Calculated properties

With r2SCAN+rVV10 with HSE06 band edges, we obtain for a CaF$_{2}$ (110) [Fm$\bar{3}$m]/RbDyO$_{2}$ (10$\bar{1}$4) [R$\bar{3}$m] junction, coincidence cell 4 (remark: 4f levels left out) a valence offset (film less substrate) of -3.32 eV and a conduction offset (film less substrate) of 1.14 eV.
Calculations on P-3m1 Ba5Ta4O15(0001) on P3121 AlAsO4(0001) with r2SCAN+rVV10 with HSE06 band edges yield a valence offset (film less substrate) of 1.67 eV and a conduction offset (film less substrate) of -0.214 eV.
Calculations on a LiF (100) [Fm$\bar{3}$m]/ZnGa$_{2}$O$_{4}$ (110) [Fd$\bar{3}$m] junction with r2SCAN+rVV10 with HSE06 band edges yield a valence offset (film less substrate) of -2.15 eV and a conduction offset (film less substrate) of 5.28 eV.
With r2SCAN+rVV10 with HSE06 band edges, we obtain for Fm-3m BaF2(110) on Fm-3m BaSe(100) a valence offset (film less substrate) of -4.70 eV and a conduction offset (film less substrate) of 1.47 eV.
With r2SCAN+rVV10 with HSE06 band edges, we obtain for a BaWO$_{4}$ (001) [I4$_{1}$/a]/Ca$_{3}$WO$_{6}$ (001) [P2$_{1}$/c] junction a valence offset (film less substrate) of -0.163 eV and a conduction offset (film less substrate) of 1.43 eV.
With r2SCAN+rVV10 with HSE06 band edges, we obtain for a CaSc$_{2}$O$_{4}$ (100) [Pnma]/HfO$_{2}$ (101) [P4$_{2}$/nmc] junction a valence offset (film less substrate) of 1.42 eV and a conduction offset (film less substrate) of 0.310 eV.
With r2SCAN+rVV10 with HSE06 band edges, we obtain for a CaO (100) [Fm$\bar{3}$m]/Sr$_{4}$As$_{2}$O (001) [I4/mmm] junction a valence offset (film less substrate) of -2.63 eV and a conduction offset (film less substrate) of 0.936 eV.
Calculations on a KMgF$_{3}$ (100) [Pm$\bar{3}$m]/TiO$_{2}$ (101) [I4$_{1}$/amd] junction, coincidence cell 2 with r2SCAN+rVV10 with HSE06 band edges yield a valence offset (film less substrate) of -2.01 eV and a conduction offset (film less substrate) of 4.20 eV.
With r2SCAN+rVV10 with HSE06 band edges, we obtain for Fm-3m NaCl(100) on Pnma CsPbBr3(010) a valence offset (film less substrate) of -2.13 eV and a conduction offset (film less substrate) of 2.89 eV.
With r2SCAN+rVV10 with HSE06 band edges, we obtain for an YOF (0001) [R$\bar{3}$m]/Ca$_{4}$P$_{2}$O (001) [I4/mmm] junction a valence offset (film less substrate) of -4.01 eV and a conduction offset (film less substrate) of 0.613 eV.
Calculations on a GaSb (110) [F$\bar{4}$3m]/TiS$_{2}$ (0001) [P$\bar{3}$m1] junction with r2SCAN+rVV10 with HSE06 band edges yield a valence offset (film less substrate) of 0.253 eV and a conduction offset (film less substrate) of 0.253 eV.
With r2SCAN+rVV10 with HSE06 band edges, we obtain for a CrN (100) [Fm$\bar{3}$m]/CaGa$_{4}$O$_{7}$ (100) [C2/c] junction a valence offset (film less substrate) of 2.05 eV and a conduction offset (film less substrate) of -0.816 eV.
Calculations on a SrTe (100) [Fm$\bar{3}$m]/PbTe (100) [Fm$\bar{3}$m] junction with r2SCAN+rVV10 with HSE06 band edges yield a valence offset (film less substrate) of -0.572 eV and a conduction offset (film less substrate) of 1.24 eV.
Calculations on F-43m ZnSe(100) on Fd-3m ZnAl2O4(100), fit 2 with r2SCAN+rVV10 with HSE06 band edges yield a valence offset (film less substrate) of 2.92 eV and a conduction offset (film less substrate) of -0.776 eV.
Calculations on a CdCl$_{2}$ (0001) [R$\bar{3}$m]/NaBiO$_{3}$ (0001) [R$\bar{3}$] junction with r2SCAN+rVV10 with HSE06 band edges yield a valence offset (film less substrate) of -1.74 eV and a conduction offset (film less substrate) of 0.483 eV.
Calculations on a BeO (10$\bar{1}$0) [P6$_{3}$mc]/SrBi$_{2}$Ta$_{2}$O$_{9}$ (110) [Cmc2$_{1}$] junction with r2SCAN+rVV10 with HSE06 band edges yield a valence offset (film less substrate) of -0.699 eV and a conduction offset (film less substrate) of 5.16 eV.